First-principles data

Q: What does r²SCAN+D3(BJ) give for C2N2O6S2 (space group C2/c) (under 1.5 GPa pressure)?
A: The lowest q = 0 optical phonon frequency ν_opt (minus sign if imaginary) is 61.01 1/cm.